DFT results

HF(ads) on RuAl(100) with Al termination by RPBE//rev-vdW-DF2 (remark: the same calculation in rev-vdW-DF2 missed its lab check on binding energies; some starts fell apart, so it may be short-lived) => harmonic free energy of adsorption at 10 Pa (200 °C) 0.79 eV, harmonic free energy of adsorption at 10 Pa (300 °C) 0.98 eV, harmonic free energy of adsorption at 10 Pa (400 °C) 1.17 eV
4H-SiC (P6_3mc, #186), vacant carbon site paired with a fluorine substitutional on carbon, 4H polytype, charge +1, Cs symmetry, atom: the defect's F, with 1 Si as neighbours by HSE06 at r2SCAN's lattice => single-atom (Einstein) wavenumber (stiffest axis, with all other atoms held) 589 cm-1
monoclinic (P21/c) ZrO2 with Al on 12.5% of the cation sites and Nb on 12.5% of the cation sites, stress-free, one quasi-random Zr24Al4Nb4O64 cell by r2SCAN+rVV10 (remark: not checked against measurements) => energy relative to the polar Pca21 phase -40.3 meV per formula unit
CHOH adsorbed on Ir(211) by rev-vdW-DF2 => net Bader charge on the adsorbate -0.08 e, work function change on adsorption (one adsorbate per 1.09 nm²) -0.02 eV, highest harmonic wavenumber of the adsorbate 3346 cm-1
amorphous In-Ga-Zn oxide (In:Ga:Zn = 2:1:2), O atom (bonded to 2 In and 1 Ga; 3.91 Å from the defect) at interstitial H (charge +1; as a hydroxyl; nearest metals Ga at 2.3 Å, Ga at 2.5 Å, Zn at 2.7 Å, Ga at 3.3 Å and In at 3.3 Å) by r²SCAN (remark: not checked against measurements; a learned potential made the glass; includes a lasting rearrangement of the glass; without the cell's charged background, about 0.2 eV higher per unit of positive charge; with the core hole its sign may differ) => initial-state O 1s binding-energy shift (relative to its element's mean in the defect-free film) -0.07 eV, initial-state O 1s binding-energy shift (relative to the same atom without the defect) 0.04 eV
amorphous indium zinc oxide (In:Zn = 1:1) with self-trapped holes forming a peroxide defect of charge +2, on atoms within a few Å of an O site at the top of the valence band, originally bonded to Zn at 1.97 Å, Zn at 2.05 Å, In at 2.15 Å, In at 2.19 Å by r²SCAN (remark: a learned potential made the glass; not checked against measurements, and a related check on crystals missed; a single hole may be bound too weakly; one site in one model; includes a lasting rearrangement of the glass; a lower form of another sort isn't counted) => transition level below conduction band (+2/+1) 0.58 eV, transition level above valence band (+2/+1) 0.42 eV
Pb on W's site in free-standing monolayer 2H-WS2 by HSE (remark: the same atoms are lower as another defect; not checked against measurements) => formation energy when neutral (from fcc Pb and bcc W) 7.41 eV
copper–palladium neutral-atom pair in isolation, lowest potential curve found, separated-atom asymptote set to zero by scalar-relativistic Hartree-Fock (remark: not checked against measurements) => interaction energy (0.3 Å apart) 8419.7 eV, interaction energy (0.35 Å apart) 5655.5 eV, interaction energy (0.4 Å apart) 3918.7 eV, interaction energy (0.45 Å apart) 2817.9 eV, interaction energy (0.5 Å apart) 2055.1 eV, interaction energy (0.6 Å apart) 1066.8 eV